We ran r²SCAN on the (0001) facet of Pd2Mo [R-3m] (slab thickness = 13.4 Å) and found that its surface energy is 1.2 J m-2. When the (0001) surface of Ru4Rh3 [P63/m] (10.7 Å film) is calculated with GGA-PBEsol, the surface energy is 2.8 J m-2. When the (100) facet of Ga2NbTa2 [P4/mbm] (slab thickness = 13.7 Å) is calculated with BEEF-vdW (remark: doubtful: it includes the strain energy of another functional's geometry), the surface energy is 2.6 J m-2. We ran r2SCAN+D4 on the (11-20) facet of SrHOI [P63mc] (slab thickness = 8.4 Å) and found that its surface energy is 0.4 J m-2. When the (10-10) surface of Hf2Co3Ge [P63/mmc] (8.6 Å film) is calculated with optPBE-vdW (remark: doubtful: it includes the strain energy of another functional's geometry), the surface energy is 2.5 J m-2. When the (001) facet of W2GeSi3 [P21/m] (slab thickness = 7.9 Å) is calculated with r²SCAN, the surface energy is 2.3 J m-2. We ran r²SCAN on the (010) facet of Hg2MgSSe2 [Cmc21] (slab thickness = 3.6 Å) and found that its surface energy is 0.3 J m-2. When the (001) facet of B1 USb (slab thickness = 18.3 Å) is calculated with r²SCAN (remark: doubtful: the cell isn't fully relaxed), the surface energy is 0.8 J m-2.